Computed values

Crystal	System	Functional	Remark	Result
Cu(100) (clean surface)	ordered monolayer of the amine C8H19N (R-NH2 → RNH2*, R = octyl), surface density 5.26 molecules per nm², 2 in each cell	BEEF-vdW on rev-vdW-DF2 geometries	this kind of calculation missed its lab check; such changes were mostly too negative	coating-induced work function change -2.80 eV
bare α-Al2O3(0001)	ordered monolayer of the carboxylic acid C12H24O3 (R-COOH → RCOO* + H*, R = 11-hydroxyundecyl, H* on a surface anion), 5.11 molecules per nm², 1 per cell	r2SCAN+rVV10 on rev-vdW-DF2 geometries	this kind of calculation missed its lab check; such changes were mostly too negative	coating-induced work function change Δφ from the vacuum level shift under flat-band conditions -1.16 eV